Simulation summary

Compound	Symmetry	System	Method	Result
InGa3Al2N6	Pm	under uniaxial strain of -1% in the [010] direction	SevenNet-l3i5 (machine-learned potential)	ΔE vs. the undeformed cell 0.841 meV atom⁻¹; uniaxial stress σ (positive in tension) -2.299 GPa
PtCu5	C2/m	+1% uniaxial strain along [001]	PET-OMAD-S (machine-learned potential)	ΔE vs. the undeformed cell 0.439 meV atom⁻¹; uniaxial stress σ (positive in tension) 1.168 GPa
zinc-blende SnC	F-43m	-1.6% uniaxial strain along [110]	PBEsol+D3(BJ)	ΔE vs. the undeformed cell 3.143 meV atom⁻¹; uniaxial stress σ (positive in tension) -3.876 GPa
Pb3Ti2SnO9	P4mm	+0.75% (001) biaxial strain	PBEsol	ΔE vs. the undeformed cell 0.626 meV atom⁻¹; mean in-plane stress σ_∥ (positive = tensile) 1.105 GPa
osbornite (TiN)	-	(001) biaxial strain, ε_∥ = +2%, ε_⊥ = 0	MEAM (force field)	ΔE vs. the undeformed cell 16.28 meV atom⁻¹; mean in-plane stress σ_∥ (positive = tensile) 12.99 GPa
Cd4SSe2Te	P3m1	(0001) biaxial strain, ε_∥ = +1%, ε_⊥ = 0	r2SCAN	ΔE vs. the undeformed cell 1.554 meV atom⁻¹; mean in-plane stress σ_∥ (positive = tensile) 1.079 GPa
HfTiN2	P-6m2	+1% uniaxial strain along [1-100]	CHGNet 0.3.0 (machine-learned potential)	ΔE vs. the undeformed cell 0.497 meV atom⁻¹; uniaxial stress σ (positive in tension) 1.511 GPa
HgZnS2	R3m	+3% (0001) biaxial strain	LDA	ΔE vs. the undeformed cell 13.32 meV atom⁻¹; mean in-plane stress σ_∥ (positive = tensile) 3.222 GPa
LuBi2O4Cl	P4/mmm	-1.5% (001) biaxial strain	PBEsol+D3	ΔE vs. the undeformed cell 6.176 meV atom⁻¹; mean in-plane stress σ_∥ (positive = tensile) -4.103 GPa
Cd3S2Se	P3m1	-2% (0001) biaxial strain	PBE	ΔE vs. the undeformed cell 6.699 meV atom⁻¹; mean in-plane stress σ_∥ (positive = tensile) -1.827 GPa
BiSb3Se2Te4	Cm	+0.8% (001) biaxial strain	PBEsol	ΔE vs. the undeformed cell 0.634 meV atom⁻¹; mean in-plane stress σ_∥ (positive = tensile) 0.424 GPa
MgZn3S2Se2	P3m1	under uniaxial strain of +2% in the [1-100] direction	SevenNet-0 (machine-learned potential)	ΔE vs. the undeformed cell 1.793 meV atom⁻¹; uniaxial stress σ (positive in tension) 1.272 GPa
α-NaAlO2	R-3m	+1% uniaxial strain along [1-100], other dimensions held	PBE+D3	ΔE vs. the undeformed cell 0.949 meV atom⁻¹; uniaxial stress σ (positive in tension) 3.177 GPa
Tl4Ga4SSe7	Pm	+3% biaxial strain in the (001) plane, other dimensions held	PET-OMat-S+D3(BJ) (machine-learned potential)	ΔE vs. the undeformed cell 12.55 meV atom⁻¹; mean in-plane stress σ_∥ (positive = tensile) 2.302 GPa
zinc-blende GaN	F-43m	+1.5% uniaxial strain along [111]	revPBE	ΔE vs. the undeformed cell 2.682 meV atom⁻¹; uniaxial stress σ (positive in tension) 4.798 GPa
MoReSe4	-	sheet, +1% in-plane biaxial strain	PET-OMAD-S (machine-learned potential)	ΔE vs. the undeformed cell 2.501 meV atom⁻¹; average in-plane stress σ_2D (+ tensile, − compressive) 1.288 N/m